Computed values

- Al(CH3)3* dissociation to Al(CH3)2* + CH3* on Rh(111) with 1.9 acac/nm² preadsorbed, 1.57 nm² cell, acac: acetylacetonate: RPBE//rev-vdW-DF2 Ea,app (from the gas-phase reactant) -0.04 eV
- (CH3)2NNH2* → CH3N(CH2)NH2* + H* on Ru(0001) precovered with 1.3 dmpd nm⁻², 1.59 nm² cell, dmpd: 2,4-dimethylpentadienyl: r2SCAN+rVV10//rev-vdW-DF2 (remark: the same calculation in rev-vdW-DF2 missed its lab check on clean surfaces' barriers; any barrier to entering the layer is left out) Ea,app (from the gas-phase reactant) -1.07 eV
- reaction Mo((CH3)3CN)2(N(CH3)2)2* → Mo((CH3)3CN)(N(CH3)2)2* + (CH3)3CN* on Mo(321) precovered with 7.8 O per nm², supercell area of 1.67 nm²: RPBE//rev-vdW-DF2 Ea,app (from the gas-phase reactant) 1.73 eV
- reaction Ir(CH2CHCHCH2)(Cp)* → Ir(CH2CHCHCH2)* + (Cp)* on Ir(111) precovered with 7.4 O per nm², supercell area of 1.61 nm²: r2SCAN+rVV10//rev-vdW-DF2 (remark: the same calculation in rev-vdW-DF2 missed its lab check on clean surfaces' barriers; any barrier to entering the layer is left out; DFT didn't follow the whole path) Ea,app (from the gas-phase reactant) -0.12 eV
- the reaction cyclo[CH(CH3)CH2CH2CH2CH2]* → cyclo[C(CH3)CH2CH2CH2CH2]* + H* on Al-terminated D023-ZrAl3(110): RPBE//rev-vdW-DF2 Ea,app (from the gas-phase reactant) 1.86 eV